Cu2FHf4KP2Se2Si4 (I4/mmm, tetragonal)
functional: r²SCAN+rVV10
theoretical band gap: 0.00 eV

Ba4Lu3HO7I2 (I4mm)
functional: HSEsol
theoretical band gap: 4.96 eV

MgV2O6 (R-3)
functional: HSE06 hybrid DFT
theoretical band gap: 3.93 eV

Pb2Sb3O9Br (P-3)
functional: HSE06+D3
theoretical band gap: 2.92 eV

Al2Ca3Cu2O5S2 (I4/mmm, tetragonal)
functional: HSE06 hybrid DFT
theoretical band gap: 3.18 eV

AlFe2RuSc2 (Cmcm, orthorhombic)
functional: r2SCAN meta-GGA
theoretical band gap: 0.00 eV

CuF6In (R-3, rhombohedral)
functional: HSE06+D3
theoretical band gap: 4.06 eV

As2MgZn (P212121, orthorhombic)
functional: r²SCAN+rVV10
theoretical band gap: 0.81 eV

SnTe16Zn15 (I-43m, cubic)
functional: HSE06 hybrid DFT
theoretical band gap: 1.25 eV

B6HgMg3O13 (Cm, monoclinic)
functional: HSE06 hybrid DFT
theoretical band gap: 4.17 eV

(SF6)(F2) (R-3)
functional: DD-r²SCANH
theoretical band gap: 13.25 eV

Ga4LaNd3O12 (Pm, monoclinic)
functional: HSE06 hybrid DFT
remark: 4f levels left out
theoretical band gap: 5.54 eV

AuLi5O4 (C2/m, monoclinic)
functional: DD-r²SCANH with spin-orbit coupling
theoretical band gap: 5.19 eV

Al4PoSr2Te7 (C2, monoclinic)
functional: r²SCAN+rVV10
theoretical band gap: 1.75 eV

O5SbTa (P21/c, monoclinic)
functional: HSE06 hybrid DFT
theoretical band gap: 2.62 eV

O3Sn2 (Iba2, orthorhombic)
functional: r²SCAN+rVV10
theoretical band gap: 1.79 eV

KInS2 (P212121)
functional: r²SCAN+rVV10
theoretical band gap: 2.61 eV

cubic AsGa
functional: HSE06 hybrid DFT
theoretical band gap: 1.34 eV
experiment: band gap 1.42 eV (300 K, bulk)

Cu2O (Fd-3m)
functional: r2SCAN meta-GGA
theoretical band gap: 1.28 eV
experiment: Cu2O (phase not stated): band gap 2.1 eV (298 K, from conductivity slope or optical absorption edge, not stated which)

AlGa3Ni3 (R3m, rhombohedral)
functional: HSE06 hybrid DFT
theoretical band gap: 0.00 eV

F24MoP7Pt2 (R3m, rhombohedral)
functional: HSE06 hybrid DFT
theoretical band gap: 1.91 eV

cubic perovskite O3PaRb
functional: HSE06 hybrid DFT
theoretical band gap: 4.99 eV

NaNiP2 (C2/c, monoclinic)
functional: r2SCAN meta-GGA
theoretical band gap: 0.76 eV

Hf5O37SZr15 (P1, triclinic)
functional: r²SCANh
theoretical band gap: 1.75 eV

Li2HfSe3 (C2/m)
functional: r²SCANh
theoretical band gap: 2.14 eV

Al2MgO8Si2 (Cmce, orthorhombic)
functional: HSE06 hybrid DFT
theoretical band gap: 6.64 eV

Ba3InO (Imma, orthorhombic)
functional: r2SCAN meta-GGA
theoretical band gap: 0.00 eV

LiZnGa3As4 (P-42m)
functional: HSE06 hybrid DFT
theoretical band gap: 1.09 eV

BeCu2S2Se2Si (Pc, monoclinic)
functional: HSE06 hybrid DFT
theoretical band gap: 3.03 eV

Na3O4Sb (P2/c, monoclinic)
functional: HSE06 hybrid DFT
theoretical band gap: 4.22 eV

Ho3Ga8 (Immm)
functional: r²SCANh
remark: 4f levels left out
theoretical band gap: 0.00 eV

BCMoNb (Cmcm, orthorhombic)
functional: r2SCAN meta-GGA
theoretical band gap: 0.00 eV